Calculations on [MoO(H2O2)(O2)2(H2O)](aq) (roughly pentagonal bipyramidal, singlet, ligand bound by 4 O and 1 OH, protonated at O and coordinated O; ligand, in any protonation state: peroxide) with ωB97M-V/SMD//B3LYP-D4 with no outer waters yield an IAO charge on Mo of 1.83 e, a sum of IAO partial charges over the atoms of the H2O2 ligand of 0.13 e, an average O2 ligand charge (IAO) of -0.82 e, an intrinsic atomic orbital (IAO) charge of the aqua ligand of 0.19 e, an intrinsic atomic orbital (IAO) partial charge of the oxo ligand of -0.51 e and an intrinsic atomic orbital (IAO) charge of the most positive hydrogen of 0.455 e.
With PBEsol ΔSCF on r2SCAN+rVV10 geometries, we obtain for a surface Al atom (bonded to 4 O, and to Cl of the adsorbate; 1.0 Å below the adsorbate-free surface's top heavy atom) beside reacted AlMe2Cl (split into C2H6Al (on Al and O) and Cl (on Al)) on clean surface of Al2O3 in the amorphous phase (surface coverage 0.90 nm⁻²) (remark: its lab check passed, but had no case like this; one small patch, and a learned potential made the glass; other products may be lower) an Al 2p3/2 core-level shift with respect to the substrate line of 0.36 eV.